[r²SCAN+rVV10] bare Mo(110), reaction HfCp(NMe2)3 → C11H22HfN3* + H* (by C-H scission; HfCp(NMe2)3 = (cyclopentadienyl)tris(dimethylamido)hafnium), 1.12 nm² cell (remark: crowded by its periodic images): dTS(C–H) of the bond cleaved in the reaction = 1.49 Å, lower bound on the saddle-point imaginary frequency = 1130 cm-1, ΔZPE‡ relative to the separated reactants = -0.14 eV
[r²SCAN+rVV10] Si(100)(2×1) with two F atoms per dimer (one on each Si), etch step (*Si)CF3 + HF(g) → *SiF + CHF3(g) (HF breaking the last C-Si back bond; once the site has reacted with 2 F2; C in place of the reacting Si atom), lateral cell size: 1.18 nm²: C-H distance at the transition state (a bond that the reaction forms) = 1.43 Å, Si-F distance at the transition state (a bond that the reaction forms) = 2.36 Å, scissile H–F bond length in the transition structure = 1.13 Å, scissile C–Si bond length in the transition structure = 2.58 Å, lower limit on the imaginary-mode frequency νi at the saddle point = 870 cm-1
[r²SCAN+rVV10] pristine W(110), reaction Ti(NMe2)4 → C8H23N4Ti* + H* (by C-H scission; Ti(NMe2)4 = tetrakis(dimethylamido)titanium), 1.13 nm² periodic slab model: dTS(C–H) of the bond cleaved in the reaction = 1.47 Å, lower bound on the saddle-point imaginary frequency = 1107 cm-1, ΔZPE‡ relative to the separated reactants = -0.08 eV
[r²SCAN+rVV10] pristine Ru(0001), reaction BuCHCH2 → C6H11* + H* (by C-H scission; BuCHCH2 = 1-hexene), 1.01 nm² periodic slab model: dTS(C–H) of the bond cleaved in the reaction = 1.55 Å, lower bound on the saddle-point imaginary frequency = 837 cm-1, ΔZPE‡ relative to the separated reactants = -0.25 eV
[r²SCAN+rVV10] otherwise adsorbate-free GaN(10-10) surface, reaction CH3* + H* → CH4(g) (recombinative desorption) at two bonded surface atoms (Sc-CH3 and N-H), 1.32 nm² simulation cell: d(C–H) at the TS (bond formed) = 1.46 Å, TS bond length of the Sc–C bond that is cleaved = 2.34 Å, TS bond length of the N–H bond that is cleaved = 1.34 Å, minimum possible magnitude of the imaginary frequency at the saddle point = 1388 cm-1
[r²SCAN+rVV10] pristine C54-TiSi2(001), reaction pyridine → C5H4N* + H* (by C-H scission), 1.57 nm² periodic slab model (remark: other bonds change too; the slab has a lower form): dTS(C–H) of the bond cleaved in the reaction = 1.37 Å, lower bound on the saddle-point imaginary frequency = 734 cm-1, ΔZPE‡ relative to the separated reactants = -0.17 eV
[r²SCAN+rVV10] pristine Pt(111), reaction HfCpCl3 → C5H4Cl3Hf* + H* (by C-H scission; HfCpCl3 = trichloro(cyclopentadienyl)hafnium), 1.07 nm² periodic slab model (remark: its electronic state is in doubt): dTS(C–H) of the bond cleaved in the reaction = 1.52 Å, lower bound on the saddle-point imaginary frequency = 655 cm-1
[r²SCAN+rVV10] bare TiN(100), reaction acetone → C3H5O* + H* (by C-H scission, on the surface's metal atoms), 1.16 nm² cell: dTS(C–H) of the bond cleaved in the reaction = 1.62 Å, lower bound on the saddle-point imaginary frequency = 905 cm-1, ΔZPE‡ relative to the separated reactants = -0.16 eV